Q: What does MS0 give for a neutral Nb-on-Te antisite in LiNbTe2 (P63/mmc) (32-atom cell, from the pure elements) (remark: doubtful: it includes the strain energy of another functional's geometry)?
A: The formation enthalpy is 4.82 eV.

Task: estimate the DFT (r2SCAN) result for a neutral vacant Y site (site 3 of 3) in Y5SiSe5 (P-1) (33-atom supercell, elemental reference states).
Answer: formation enthalpy 4.09 eV

Task: estimate the r2SCAN+D3(BJ) result for the neutral Ag self-interstitial in Sr5Ag3 (Fmmm) (32-atom cell, Sr-rich growth conditions).
Answer: formation enthalpy 1.00 eV

Task: estimate the DFT (PBEsol) result for a neutral Sr antisite on the Ga site in Sr3GaO (Pm-3m) (40-atom supercell, elemental reference states) (remark: doubtful).
Answer: formation enthalpy 2.32 eV

Task: estimate the hybrid DFT (HSE06) result for neutral interstitial H in Sr3Ca2Al5Sn (P-6m2) (33-atom supercell, elemental reference states) (remark: doubtful: it includes the strain energy of another functional's geometry).
Answer: formation enthalpy -0.20 eV

Q: What does r2SCAN+D3(BJ)-ATM give for a neutral vacant Sn site in TaSn2 (P3112) (27-atom cell, Ta-rich growth conditions) (remark: doubtful: it includes the strain energy of another functional's geometry)?
A: The formation enthalpy is 1.13 eV.

Task: estimate the DFT (PBEsol) result for a neutral vacant Al site (next to 6 Al, 2 Mo, 2 Nb and 2 Ti) in TiNbMoAl5 (P4/mmm) (32-atom supercell, elemental reference states).
Answer: formation enthalpy 2.01 eV

Task: estimate the TM result for the neutral Pt self-interstitial in ScPt5Si (P4/mmm) (28-atom supercell, elemental reference states) (remark: doubtful: it includes the strain energy of another functional's geometry).
Answer: formation enthalpy 2.53 eV